DFT results

MgCN2 (space group R-3m, rhombohedral) by r2SCAN+rVV10 -> strength per volume of all the infrared lines between 1800 and 2500 cm⁻¹ 54.42 km/mol per Å³
Hf(CN2)2 (space group P21/c) by r2SCAN+rVV10 -> strength per volume of all the infrared lines between 1800 and 2500 cm⁻¹ 102.98 km/mol per Å³